Calculated properties

compound; system; functional; remark; core-level Cl 2p3/2 binding-energy shift (relative to Cl bonded to Al in gaseous AlCl3) [eV]
bare (-111) surface of monoclinic ZrO2; Cl atom (bonded to Al) of intact adsorbed AlCl3, coverage 0.75 per nm²; PBEsol ΔSCF on r2SCAN+rVV10 geometries; "not checked against measurements; at best metastable, as a reacted form is lower"; -2.40